* bcc Na(110)/tetragonal Mo5Si3(110), fit 3: r2SCAN+rVV10 work of separation (WoS) 1.46 J/m^2, smallest cross-interface atomic separation 3.08 Å, contact potential difference -1.67 eV
* fcc Pt(100)/tetragonal PaAs2(001): r2SCAN+rVV10 work of separation (WoS) 4.03 J/m^2, smallest cross-interface atomic separation 2.66 Å, contact potential difference 1.19 eV
* cubic LaMg(111)/hexagonal Ti2AlC(0001): r2SCAN+rVV10 work of separation (WoS) 2.43 J/m^2, smallest cross-interface atomic separation 2.48 Å, contact potential difference -2.40 eV
* tetragonal HfSiS(001)/rhombohedral NaInS2(10-14): r2SCAN+rVV10 (remark: this method failed a lab check: work of separation) work of separation (WoS) 0.319 J/m^2
* hexagonal InGaO3(0001)/hexagonal MoSe2(0001): r2SCAN+rVV10 work of separation (WoS) 0.294 J/m^2, smallest cross-interface atomic separation 3.20 Å, interface dipole barrier 0.0739 eV
* Pm-3m TiIr3(110) on Pnma GeSe(001): r2SCAN+rVV10 (remark: this method failed a lab check: work of separation) work of separation (WoS) 3.09 J/m^2
* TiSi2-type RuAl2(111)/trigonal Si3N4(10-10): r2SCAN+rVV10 work of separation (WoS) 2.65 J/m^2, smallest cross-interface atomic separation 1.80 Å, interface dipole barrier -0.275 eV
* cubic NaBr(100)/orthorhombic Pb2OClF(010): r2SCAN+rVV10 work of separation (WoS) 0.288 J/m^2, smallest cross-interface atomic separation 2.70 Å, interface dipole barrier -0.220 eV